* aluminium nitride (AlN), platinum substitutional on aluminum (Pt(Al)), charge -2, spin 1/2, about C1 symmetry, nucleus: N with 3 Al at 1.80 to 1.84 Å and 1 Pt at 2.06 Å, 2.06 Å from the atom with the most spin: DD-PBE0 on HSE06 geometries isotropic ¹⁴N hyperfine coupling a 0.03 MHz, axial ¹⁴N hyperfine coupling b (A∥ = a + 2b) 4.41 MHz, quadrupole coupling eQVzz/h of ¹⁴N 1.70 MHz, net spin on the atom (in its Voronoi cell) 0.068 electrons
* wurtzite GaN (P63mc), Be on Ga's site next to Be on Ga's site, charge -1, spin 1/2, about Cs symmetry, nucleus: N with 1 Be at 1.77 Å and 2 Ga at 1.94 Å, with the most spin: HSE isotropic ¹⁴N hyperfine coupling a 27.2 MHz, axial ¹⁴N hyperfine coupling b (A∥ = a + 2b) 37.3 MHz, quadrupole coupling eQVzz/h of ¹⁴N 4.80 MHz, field-gradient asymmetry η 0.24, net spin on the atom (in its Voronoi cell) 0.820 electrons, net s spin on the atom (in its PAW sphere) 0.020 electrons